Calculated properties

Calculations on the band of the bend of OH bonded to Si (mixed with the bend of OH bonded to Mo; Mo-O stretch of O bonded to Mo; the higher in wavenumber of 2 such; one mode per cell) at the reacting site after the step O-MoOCl3* + H2O → O-MoOCl2(OH)* + HCl (earlier: MoOCl4 binds at O-H and loses Cl as HCl) on SiO2(101) (α-cristobalite, 4.9 single silanols/nm²) (1.6 nm² surface cell) with PBEsol (remark: not checked against measurements; the product may have lower forms; rough, from few k-points) yield an integrated IR absorption intensity per cell, summed over both in-plane polarisations of 180 km/mol.